SrLa2SnO (space group P4/mmm) | r2SCAN+rVV10 | C_abs/V of a small sphere in water (400–700 nm): 18 μm²/μm³ | C_abs/V of a small sphere in water (700–1350 nm): 11 μm²/μm³